Compound; Symmetry; System; Method; Remark; Result; measured
rhombohedral LaLuO₃; R3̄; -; HSE06+BSE; doubtful; "binding energy of the first direct exciton 0.543 eV; refractive index at 589 nm including excitonic effects 2.100"; -
alpha-BeO; -; [11̄00], [112̄0] shear strain component = +6.75%; HSE06+BSE; -; "binding energy of the first direct exciton 0.643 eV; energy of the first bright exciton 8.728 eV; refractive index at 589 nm including excitonic effects 1.794"; "unstrained BeO (hexagonal, P63mc): refractive index 1.72 (at 589 nm); unstrained BeO (wurtzite, P63mc): exciton binding energy 175 meV"